Computed values

Within TM, the (11-20) surface of CdZn4SeTe4 in R3m (8.6 Å film) (remark: doubtful: it includes the strain energy of another functional's geometry) is found to have a surface energy of 0.3 J/m².
Within r2SCAN meta-GGA, the ReCr2O6(100) surface in P4_2/mnm, no. 136 (6.7 Å thin film) is found to have a mean distance to the nearest neighbour of 1.863 Å, a distance between the film's outermost nuclei of 6.411 Å and a shortest distance between two atoms of 1.788 Å.
the C40 chromium disilicide(0001) surface (8.4 Å thin film) was studied in r2SCAN meta-GGA, where its surface energy equals 2.0 J/m².
In replacing Al in Y3AlN in Pm-3m, no. 221 (sublattice concentration 1/8) was studied in optB88-vdW (remark: doubtful: it includes the strain energy of another functional's geometry), where its substitution energy equals -0.3 eV.
Within PBEsol+DMFT, Co2Fe3Ni3 in P4mm, no. 99 is found to have a computed band gap of 0.0 eV.
Within PET-OMat-S (machine-learned potential), Ta2WB2 in P4/mbm, no. 127 is found to have a volume of 12 Å³ per atom.
Within r2SCAN+rVV10, Ni replacing Sb (3-fold site) in Sb2AsS2 in C2/m, no. 12 (sublattice concentration 1/12) is found to have a lattice constant a of 10.65 Å, a lattice constant b of 3.935 Å, a lattice constant c of 12.27 Å, a mean distance from the doped site to its 3 nearest neighbours of 2.300 Å and a change in volume per atom of -2.969 %.
Within HSE06 hybrid DFT, the ScZr4N4(001) surface in I4/m, no. 87 (4.5 Å thin film) is found to have a computed band gap of 0.0 eV.
Zr substituting for Sc in ScTiMn4 in F-43m (1 in 4) was studied in DFT (PBEsol), where its density of states within about 0.4 eV of the Fermi level equals 1.215 states/eV per atom, its spin polarisation near the Fermi level equals 19.75 %, its net spin moment of the cell equals 6.951 μB and its largest spin moment on one atom equals 0.522 μB.
Within mTASK, the scandium tantalate(100) surface in Pmn2_1, no. 31 (7.8 Å thin film) is found to have an ionization potential of 7.6 eV.
Within DFT-LDA, neutral antisite Al on the Cr sublattice in Mn2Cr3AlSe8 in R-3m, no. 166 (supercell size: 28 atoms) is found to have a net spin moment of the cell of 35 μB and a largest spin moment on one atom of 4.587 μB.
Within r2SCAN+SOC, the Zr4CuAs(101) surface in P4/mcc, no. 124 (4.1 Å thin film) (remark: doubtful: it includes the strain energy of another functional's geometry) is found to have a surface energy of 1.6 J/m².
A neutral C interstitial in Nb3W5 in Im-3m, no. 229 (supercell size: 32 atoms) was studied in r2SCAN meta-GGA, where its density of states within about 0.4 eV of the Fermi level equals 0.466 states/eV per atom.
Within HSE06 hybrid DFT, a neutral Ag monovacancy in AgAuS2 in P2_1/c, no. 14 (32-atom cell, chemical potentials of the pure elements) (remark: doubtful: it includes the strain energy of another functional's geometry) is found to have a formation energy of 1.4 eV.
Hf substituting for La in LaY3O6 in R3 (1 in 4) was studied in HSE06 hybrid DFT, where its computed widest gap near the Fermi level equals 4.667 eV, its computed gap between filled and empty levels equals 0.825 eV, its net spin moment of the cell equals 1 μB and its largest spin moment on one atom equals 0.202 μB.
CsKNaI3 in C2/m, no. 12 was studied in SOGGA, where its hole mass (harmonic mean over directions) equals 1.086 m_e.
Within PET-MAD-S 1.6 (machine-learned potential), Ti8Ta6Al in R-3, no. 148 is found to have an elastic constant C44 of 34.49 GPa, a Poisson's ratio (Hill average) of 0.354, a longitudinal speed of sound in a polycrystal of 4.415 km/s, a transverse speed of sound in a polycrystal of 2.099 km/s and an elastic Debye temperature of 270.6 K.
Within DFT (PBEsol), the rock-salt uranium arsenide(001) surface (14.2 Å thin film) (remark: doubtful) is found to have a density of states within about 0.2 eV of the Fermi level of 2.971 states/eV per atom and a spin polarisation near the Fermi level of 74.50 %.
La4Pd3PtSi4 in C2, no. 5 was studied in MACE-MPA-0 (machine-learned potential), where its volume equals 23 Å³ per atom.
A neutral Se vacancy (site 3 of 4) in Hf3Zr2S6Se4 in P3m1 (45-atom cell, from the pure elements) was studied in rVV10, where its formation energy equals 2.9 eV.
A neutral Zn-on-Sn antisite (site 2 of 3) in Sr2CaZn3Sn4 in P-4m2 (30-atom cell) was studied in r2SCAN+rVV10, where its density of states within about 0.4 eV of the Fermi level equals 0.290 states/eV per atom.
Within PET-OMat-S (machine-learned potential), Ti5Co6Zn in Immm, no. 71 (remark: without LO-TO splitting) is found to have a highest zone-center phonon frequency of 313 cm⁻¹.
Within r2SCAN meta-GGA, a neutral Ru vacancy (12-fold site) in Zr4Ru7Ge6 in Im-3m (34-atom cell) is found to have a density of states within about 0.4 eV of the Fermi level of 0.524 states/eV per atom.
Within DFT (PBEsol), a neutral Br monovacancy (4-fold site) in RaSrBr4 in R-3m, no. 166 (supercell size: 24 atoms) is found to have a net spin moment of the cell of 0.999 μB and a largest spin moment on one atom of 0.028 μB.
Within AM05, MgLaAu2Zn2 in P-3m1, no. 164 (remark: doubtful: it includes the strain energy of another functional's geometry) is found to have a formation energy of -0.5 eV per atom.
In replacing Sn (11-fold site) in Sr3Sn5 in Cmcm, no. 63 (sublattice concentration 1/20) was studied in PET-OMAD-S (machine-learned potential), where its substitution energy equals 0.2 eV.
Within BEEF-vdW, the La2Au4Ag3(001) surface in Fmmm, no. 69 (21.7 Å thin film) is found to have a density of states within about 0.2 eV of the Fermi level of 0.559 states/eV per atom.
Br replacing Se (site 2 of 3) in La3CuSiSe7 in P6_3, no. 173 (sublattice concentration 1/14) was studied in HSE06 hybrid DFT (remark: doubtful: it includes the strain energy of another functional's geometry), where its substitution energy equals 1.3 eV.
Within PET-OMat-S (machine-learned potential), Co2Ga3Sn in Fmm2 is found to have a volume of 16 Å³ per atom.
A neutral Ru monovacancy in Mo2CrRuN4 in P3m1, no. 156 (supercell size: 32 atoms) was studied in r2SCAN meta-GGA, where its mean outward shift of the defect site's first shell of neighbours equals 0.006 Å and its largest shift of a host atom equals 0.147 Å.
Within DFT (PBEsol), TiPdIn in P63/mmc is found to have a formation energy of -0.5 eV per atom.
Within DFT (PBEsol), ordered Sc2S0.5Te2.5 in C2/m, no. 12 is found to have a formation energy of -1.3 eV per atom.